First-principles data

Crystal  Space group  Functional  Net magnetic moment [μB/atom]
AlI3 (aluminium iodide)  C2/m  r2SCAN+D4  0.00
Rb2CuAuC4  P-3m1  r2SCAN meta-GGA  0.00
B2F4  P21/c  optB86b-vdW  0.00
V4GeSiC2  P-6m2  r2SCAN meta-GGA  0.00
(PH4)(HF2)  P-42_1m  r2SCAN+D4  0.00
Cs2IBr  R-3m  HSE06 hybrid DFT  0.00
Mn5Cl8  R-3m  r2SCAN+U+rVV10  0.00
SnS  P213  r2SCAN meta-GGA  0.00
Ca4SbPO  P4/nmm  r2SCAN+rVV10  0.00
SrPtSc2S6  P-1  r2SCAN+rVV10  0.00
MnRuIrGa  F-43m  r2SCAN meta-GGA  0.00
CaCl2·6H2O  P321  r2SCAN+D3  0.00
Rb3PS4 (rubidium tetrathiophosphate)  Pnma  HSEsol  0.00
Ba3ZnMn2O6  C2  r2SCAN meta-GGA  0.00
PtHf2O6  Pnnm  r2SCAN meta-GGA  0.00
BaSrS2  P4/mmm  r2SCANh  0.00
MnAu3  Pmmn  r2SCAN meta-GGA  1.11
RbCdBr3  Pnma  HSEsol  0.00
RbTaB2O6  Pmn21  r2SCAN meta-GGA  0.00
PbTaO3  Fd-3m  DFT (PBE)  0.00
BaCaP2O6  P312  r2SCAN+rVV10  0.00
NbO2I  Pnma  r2SCAN meta-GGA  0.00
CeCoZn  P-62m  DFT (PBE)  0.00
Na7SnAs  P3m1  DFT (PBE)  0.00
SrCoFeO4  Cc  r2SCAN meta-GGA  0.14
LuFe2Si2  Pbcm  r2SCAN meta-GGA  0.00
Y3Mg2N4Cl  R-3m  r2SCAN meta-GGA  0.00
CsNaSc2S4  R-3m  r2SCAN+rVV10  0.00
ReSiB  Pnma  r2SCAN meta-GGA  0.00
Ca7Ir3  Im-3m  r2SCAN meta-GGA  0.00
U4BeSi3  Pmmn  r2SCAN meta-GGA  0.04
NaPdF4  P2_1/c  DFT (PBE)  0.00